First-principles data

## ordered Ga0.5Al1.5BP3 (space group P3m1)
PBEsol results
remark: doubtful
static dielectric constant: 11.1

## ordered Ga0.5Al0.5N (space group Pmmn), -3% isotropic strain within the (100) plane
PBEsol results
computed smallest direct gap: 2.260 eV

## BaCuBiTe3 (space group P2_1/m)
HSE06 results
computed smallest direct gap: 1.345 eV

## MgZn3Ge2O8 (space group R-3m)
PBEsol results
longitudinal speed of sound in a polycrystal: 7.044 km/s
transverse speed of sound in a polycrystal: 3.642 km/s
elastic Debye temperature: 558.3 K

## Ru5Ge (space group P2/m), +1% [010] uniaxial strain
PBEsol results
remark: doubtful: it relaxed to a cell whose proportions differ from the given one's by over 8%
density of states within about 0.2 eV of the Fermi level: 1.064 states/eV per atom
energy relative to the unstrained cell: 1.058 meV/atom
uniaxial stress, positive in tension: 2.500 GPa

## TaCuAl (space group Imma)
optB86b-vdW results
density of states within about 0.2 eV of the Fermi level: 0.528 states/eV per atom

## ordered Mg0.5Zn0.25Hg0.25S (space group P-42m)
HSE06 results
formation energy: -1.08 eV per atom

## MgAt2 (space group P42/nmc)
rVV10 results
bulk modulus: 15 GPa